crystal, space group, system, functional, remark, result
a-InZnO (In:Zn = 2:1), -, "O atom (bonded to 2 In and 1 Zn; 3.30 Å from the defect) at interstitial H (charge +1; as a hydroxyl; nearest metals Zn at 2.4 Å, In at 2.6 Å, In at 2.7 Å, In at 2.7 Å and Zn at 3.0 Å)", r2SCAN, "such values missed their lab check; a learned potential made the glass; includes a lasting rearrangement of the glass; the sign means little, as η is near 1", ¹⁷O quadrupole coupling constant (C_Q) 4.05 MHz; ηQ 0.91
AuAl2, Fm-3m, "dissolved Mo, rich limits set by the pure elements or spontaneous vacancies, ignoring other compounds", RPBE on r²SCAN geometries, the same calculation in r2SCAN missed its lab check; a moment differs between the k-meshes; may not be converged with the cell's size; this route is in doubt, "Au-rich equilibrium activation enthalpy of diffusion via V_Al, with its most stable site as the zero of energy 1.80 eV; equilibrium activation energy Q for diffusion via Al vacancies in the Al-rich limit, measured from its lowest-energy site 3.58 eV"
a 4-atom Co cluster on bare monoclinic ZrO2(-111), -, unreacted with the surface, r²SCAN+rVV10, this method missed its lab check, E_upright/heaped − E_flat 0.17 eV
a-InZnO (In:Zn = 1:1), -, "O atom (bonded to 2 In and 2 Zn; 3.96 Å from the defect) at interstitial H (charge +1; as a hydroxyl; nearest metals Zn at 2.3 Å, Zn at 2.3 Å, Zn at 2.6 Å, Zn at 2.9 Å and In at 3.0 Å)", HSE06 on r²SCAN geometries, such values missed their lab check; a learned potential made the glass, ¹⁷O quadrupole coupling constant (C_Q) 2.64 MHz
Ho-doped polar orthorhombic HfO₂ (Pca2₁) with Ho on 12.5% of cation sites and charge-compensating vacancies on 3.12% of O sites, -, "fully relaxed at zero stress, one Hf₂₈Ho₄O₆₂ special quasirandom structure, uniform switching path that exchanges the polar and spacer layers", HSE06 on r²SCAN+rVV10 geometries, 4f levels left out, calculated bandgap (at the transition state) 5.5 eV
HZO, #7, "point defect Nᵢ, net spin moment: 1 μB for charge +4, 0 μB for charge +3, metastable defect configuration for charge +3", HISS, one charge is never the lowest (negative U); an unsure charge correction; the host itself traps this carrier about as well; this method missed its lab check, charge-state transition level (4+/3+) referenced to the VBM 1.14 eV; charge-state transition level (4+/3+) under the CBM 5.35 eV
the gas-phase oxidative addition Cu(hfac) + CH3OH → CuH(CH3O)(hfac), -, hfac: hexafluoroacetylacetonate, transition-state theory with Eckart tunneling on ωB97M-V//ωB97X-D3(BJ), "this method missed its lab check on rates; in ωB97M-V at 300 °C it's limited by the product's own Gibbs energy, so only an upper bound; a species has a lower, rearranged form; may be far slower at low pressure", log10(k∞/cm³ molecule⁻¹ s⁻¹) at 100 °C -33.1; log10(k∞/cm³ molecule⁻¹ s⁻¹) at 200 °C -29.2; log10(k∞/cm³ molecule⁻¹ s⁻¹) at 300 °C -26.7; log10(k∞/cm³ molecule⁻¹ s⁻¹) at 400 °C -24.8
rhombohedral BaTiO3, R3m, "Si on O's site, with the pure elements as reservoirs", HSE06, not checked against measurements, formation energy at the VBM for charge state +4 -4.34 eV; formation energy at the VBM for charge state +2 2.36 eV; formation energy at the VBM for charge state 0 9.96 eV
"La,F-codoped polar orthorhombic Hf₀.₅Zr₀.₅O₂ (Pca2₁) with La on 12.5% of cation sites and F on 6.25% of anion sites", -, "zero external stress, random alloy modelled by one Hf₁₄Zr₁₄La₄O₆₀F₄ SQS", r2SCAN, not checked against measurements, ⟨ε∞⟩ 4.67
tantalum phosphide, #109, "freestanding 0.57-nm-thick (001)-oriented thin film, 4-atomic-layer slab, asymmetric termination, ordered H adsorption on the Ta-terminated top side at a coverage of 9 × 10¹⁴ atoms/cm²", r2SCAN, "not checked against measurements; the relaxation wasn't fully converged; magnetic here, unlike the bulk, perhaps spuriously", "adsorption energy per H atom relative to ½ H₂ (negative = bound, no ZPE) -1.06 eV"
reaction Cu(Me-amd)* → Cu* + Me-amd* on Al/Cu-terminated θ-CuAl2(101), -, "Me-amd: N,N'-dimethylacetamidinate", harmonic transition-state theory on RPBE//rev-vdW-DF2, -, "log10(k1/s⁻¹), forward step, T = 200 °C 7.3; log10(k1/s⁻¹), forward step, T = 300 °C 8.1; log10(k1/s⁻¹), forward step, T = 400 °C 8.7; log10 of the reverse rate constant in s⁻¹ at 300 °C, per site at unit coverages 8.1; log10 of the reaction probability per gas-surface collision at 300 °C 0.0"
gas-phase reaction HfCp2Cl2 + cyclo[OSiH2OSiH2] → Hf(OSiH2OSiH2(cyclo[CHCHCHCHCH]))CpCl2, -, second reactant: a molecular model of a siloxane ring of two Si; surface modeled: silica, PBE0-D3(BJ)//ωB97X-D3(BJ), not checked against measurements, enthalpic barrier at 298 K from infinitely separated reactants along the singlet reaction path 49.8 kJ mol⁻¹
Sb2 supported on 4H-SiC(0001) with one H bonded to every surface Si atom, -, "most favorable adsorption geometry found, cluster unreacted with the surface", HSE06+D3(BJ)//r²SCAN+rVV10, the same calculation in r2SCAN+rVV10 missed its lab check; rests on an intact structure that is metastable against reacting with the surface, "island binding energy per atom with respect to well-separated adatoms (> 0 if bound) 1.34 eV; reaction energy for cluster(N) → cluster(N−1) + isolated adatom, all adsorbed 2.68 eV"
bilayer of BiTeCl (Cl-Bi-Te from the bottom) on BiTeCl (Te-Bi-Cl from the bottom) in AbC CbA stacking, -, "stacking listed bottom to top, anions in uppercase", r²SCAN+rVV10, not checked against measurements, total energy minus that of the AbC AcB-stacked structure 91.65 meV per unit cell; interlayer spacing d (between the facing atomic planes) 3.617 angstrom
anatase titanium dioxide, -, "point defect Y_Ti, net spin moment: 1 μB for charge 0, 0 μB for charge -1", r2SCAN, "the same atoms are lower as another defect; the host also self-traps holes; from an extrapolated curve; such barriers missed their lab check, and real ones can be far lower", classical barrier for hole capture at charge state -1 (configuration-coordinate diagram) 0.14 eV; Marcus barrier for valence-band hole capture by the -1 charge state 0.16 eV
free-standing (101̄0)-cut membrane of corundum-structured Al₂O₃ (R3̄c) comprising 8 cationic layers, -, "indexed on a 4.8 × 4.8 × 13.0 Å cell, 2×1 supercell, clean, 1 Y substituting for Al per 123 Å² cell in the outermost cation layer", r²SCAN+rVV10, not checked against measurements, "mean Δ bond vector, doped vs undoped, in cation layer 1 from the dopant-side face 0.14 angstrom; mean Δ bond vector, doped vs undoped, in cation layer 2 from the dopant-side face 0.06 angstrom; mean Δ bond vector, doped vs undoped, in cation layer 3 from the dopant-side face 0.04 angstrom; mean Δ bond vector, doped vs undoped, in cation layer 4 from the dopant-side face 0.02 angstrom; mean Δ bond vector, doped vs undoped, in cation layer 5 from the dopant-side face 0.01 angstrom; mean Δ bond vector, doped vs undoped, in cation layer 6 from the dopant-side face 0.01 angstrom"
In dangling bond (backed by two P and one O) with added OH near the interface of HfO2 on In-terminated InP(001), -, "1.0 Å inside InP from interface 2, where its bottom cation-terminated (001) surface meets HfO₂", r2SCAN, "one site in one model; the site was built around H, so may be tight; a lower structure may be missing; the passivant also bonds to other atoms; its depth differs with its charge; not checked against measurements", "Eb(OH) relative to the isolated OH radical, Eb > 0 if bound, EF = EV of InP 2.33 eV; energy released on binding a free OH radical, Fermi level at the middle of the InP band gap 2.83 eV; binding energy (bound if positive) w.r.t. the free OH radical, n-type limit with EF at the CBM of InP 3.33 eV"
gas-phase conversion of NbF₅ to NbBrF₄ via protonolysis by HBr with release of HF, -, -, ωB97M-V//ωB97X-D3(BJ), -, quantum tunnelling correction factor at 100 °C from the Eckart model for the highest transition state 1; quantum tunnelling correction factor at 200 °C from the Eckart model for the highest transition state 1; quantum tunnelling correction factor at 300 °C from the Eckart model for the highest transition state 1; quantum tunnelling correction factor at 400 °C from the Eckart model for the highest transition state 1
amorphous InGaZnO_x (In/Ga/Zn molar ratio 1/3/2), -, "H atom (neighbours Zn at 1.68 Å (which has 3 O), Zn at 1.72 Å (4 O); nearest O at 2.40 and 2.58 Å) at interstitial H (charge -1; as H on metal; nearest metals Zn at 1.7 Å, Zn at 1.7 Å, Ga at 2.6 Å, Ga at 3.0 Å and Zn at 3.6 Å)", LAK on r²SCAN geometries, "such values missed their lab check, which had only other elements; a learned potential made the glass; usually not the lowest form at this charge", electric quadrupole coupling constant C_Q of the ²H nucleus 0.061 MHz; ηQ 0.18
amorphous InGaZnO_x (In/Ga/Zn molar ratio 3/2/1), -, "O atom (neighbours Ga at 1.88 Å (which has 6 O), Ga at 1.92 Å (5 O), Zn at 1.94 Å (4 O), Zn at 2.37 Å (5 O)), defect-free, melt-quenched sample 6, broadened by 1 eV, energy scale aligned to the experimental peak of ZnO", r²SCAN with half a core hole, not checked against measurements; a learned potential made the glass, O K-edge XAS peak cross-section (1st of 4 peaks) 1.32 Mb; O K-edge absorption cross section at the 2nd of 4 peaks 1.04 Mb; O K-edge XANES peak cross-section (peak 3 of 4) 0.86 Mb; photoabsorption cross-section σ at O K-edge peak 4 of 4 0.60 Mb
Ga DB backed by three N atoms near the interface of Si₃N₄ with the polar faces of Al₀.₂₅Ga₀.₇₅N, -, "0.6 Å into the Al0.25Ga0.75N from interface 1, the metal face, (0001), of Al0.25Ga0.75N against Si3N4, total charge 0, reaction: Ga-H → bare Ga + H on a nearby anion", r²SCAN + harmonic transition-state theory, one path at one site in one model; a route with other bond changes is lower; the products have a lower arrangement; only H's modes are counted; no tunnelling; not checked against measurements, kH/kD for the reverse reaction at 125 °C 3.5; kH/kD for the reverse reaction at 400 °C 2.3
pristine amorphous Al₂O₃ surface, -, "reaction AlCl3(py)* + pyridine(g) → AlCl3(py)2* (py = pyridine) at a top Al atom (originally bonded to 3 O), surface area of 1.11 nm² per cell", RPBE//r²SCAN+rVV10, not checked against measurements; a state may be metastable; crowded by its periodic images; one patch of a glass that a learned potential made, reaction energy for uptake of the ligand 0.57 eV
alpha-quartz silica, -, "B_Si-Cuᵢ pair, net spin moment: 1 μB for charge +1, 0 μB for charge 0", r2SCAN, "such barriers missed their lab check, and real ones can be far lower", classical barrier for hole capture at charge state 0 (configuration-coordinate diagram) 0.27 eV; Marcus barrier for valence-band hole capture by the 0 charge state 0.14 eV
isolated B adatom on Mo(211), -, -, transition-state theory on r²SCAN+rVV10, "this method missed its lab check on barriers; the saddle lies beneath the surface; the slab's magnetism may be an artefact; the prefactor is assumed, and may be tenfold off", single-path hopping rate in the second most favourable direction at 25 °C 4.4e-20 s⁻¹; single-path hopping rate in the second most favourable direction at 100 °C 1.4e-13 s⁻¹; single-path hopping rate in the second most favourable direction at 250 °C 3.5e-06 s⁻¹; single-path hopping rate in the second most favourable direction at 400 °C 0.044 s⁻¹
"amine-functionalized monoclinic HfO₂(001) (3.8 bridging NH₂ per nm², 3.8 bridging OH per nm²)", -, "band of the bend of OH bonded to three Hf (the higher in wavenumber of 2 such; one mode per cell) at the reacting site after the step N-H* + HfCl4 → N-HfCl3* + HCl, in-plane cell area of 1.1 nm²", r²SCAN+rVV10, such values missed their lab check in r2SCAN+rVV10; the product may have lower forms, harmonic wavenumber 1000 cm-1; harmonic vibrational frequency upon H-to-D isotopic substitution 731 cm-1
SiO₂/4H-SiC(11̄00), -, Si atom (bonded to 1 H at 1.74 Å and 4 C at 1.89 to 1.95 Å; bonded to the added H; 4.7 Å into the 4H-SiC from the interface) at interstitial H (charge -1; 5.5 Å into the 4H-SiC from the interface) in a stack, PBEsol ΔSCF on HSE06 geometries, atoms' shifts narrowly missed their lab check; one small model of the interface; the frozen core made Si's shifts 12% too large in test molecules, "Si 2p XPS chemical shift from the mean binding energy in the defect-free 4H-SiC interior -0.63 eV; Si 2p core-level shift in the initial-state approximation, relative to the average for atoms inside the 4H-SiC in the absence of the defect -0.59 eV; core-hole screening component of the silicon 2p XPS shift from the mean peak position inside the 4H-SiC without the defect -0.04 eV"
HCOOH adsorbed on the Rh(111) surface precovered with 3.0 × 10^14 PF₃/cm², -, in-plane cell area 1.01 nm², RPBE//rev-vdW-DF2, the same calculation in rev-vdW-DF2 missed its lab check on clean surfaces, adsorption energy E_ads (negative = bound) -0.02 eV
reaction Co(acac)2* → Co(CH3C(O)CC(CH3)O)(acac)* + H* on Co/Si-terminated CoSi2(110), -, acac: acetylacetonate, optB88-vdW//rev-vdW-DF2, this method puts whole depositions too far uphill, reaction energy for separately adsorbed reactants and products 0.70 eV
amorphous In-Ga-Zn oxide (In:Ga:Zn = 2:1:3), -, "O atom (of a hydroxyl; neighbours Zn at 1.97 Å (which has 4 O), In at 2.14 Å (6 O); H at 1.004 Å; 1.0 Å from the defect) at interstitial H (charge -1; as a hydroxyl; nearest metals Zn at 2.3 Å, In at 2.5 Å, Zn at 2.6 Å, In at 2.8 Å and In at 2.8 Å)", LAK ΔSCF on r²SCAN geometries, "a learned potential made the glass; it may ionize in a larger cell; metals trap two of the electrons, and in HSE06 such forms are almost never as stable as charge +1; without the cell's charged background, about 0.2 eV higher per unit of positive charge", XPS chemical shift ΔEb of the O 1s level relative to its mean in the defect-free film 0.73 eV
pre-reactive complex of the abstraction RuH₂(PF₃)₄ + NH₂ → RuH(PF₃)₄ + NH₃ in the gas phase, -, spin multiplicity 2, r²SCAN-D4//ωB97X-D3(BJ), not checked against measurements, H − H(separated reactants) at 298 K -12.7 kJ mol⁻¹
reaction Sc(acac)3* → Sc(acac)2* + acac* on Al/Sc-terminated Al3Sc(111) precovered with 3.4 C2H5 per nm², -, "2.03 nm² cell, acac: acetylacetonate", harmonic transition-state theory on RPBE//rev-vdW-DF2, "the layer rearranges into a higher form than its reference, and a lower one may exist; DFT didn't follow the whole path; may be too fast, as any rise to the separated fragments isn't counted; the reactant is unbound in this method, so this means little", "log10(k1/s⁻¹), forward step, T = 200 °C 8.9; log10(k1/s⁻¹), forward step, T = 300 °C 9.7; log10(k1/s⁻¹), forward step, T = 400 °C 10.3"
Nb on W's site beside F on Se's site in free-standing monolayer 2H-WSe2, -, -, HSE06, "such sites, shapes and spins missed their lab check", "μ_spin, net, at charge 0 0.0 Bohr magnetons; d(Nb–F) to the nearest neighbour at q = 0 2.25 angstrom; Bader charge of Nb for the defect in charge state 0 1.54 e; d(F–W) to the nearest neighbour at q = 0 2.20 angstrom; Bader charge of F for the defect in charge state 0 -0.76 e; μ_spin, net, at charge -1 1 Bohr magnetons"